Calculated properties

compound; symmetry; theory; result
tetragonal Ti5Mn4In; P4/mmm; r2SCAN meta-GGA; interband ε_2 averaged over 800–2500 nm 36
Ti5Pt3; P63/mcm; r2SCAN meta-GGA; total magnetic moment per atom 0.00 μ_B/atom